Computed values

When H at an interstitial site in c-BN (charge 0, spin 1/2, about C3v symmetry, nucleus: B with 4 N at 1.52 to 1.57 Å, 3.04 Å from the atom with the most spin, mean of 3 alike) is calculated with HSE06 (remark: in a test radical the isotropic part was over 25% off the all-electron value), the principal ¹¹B hyperfine coupling constant of smallest magnitude is -2.09 MHz, the principal ¹¹B hyperfine coupling constant with the second-largest absolute value is -4.65 MHz, the ¹¹B hyperfine tensor eigenvalue of largest magnitude is -5.81 MHz and the core contribution to A_iso(¹¹B) is 0.34 MHz.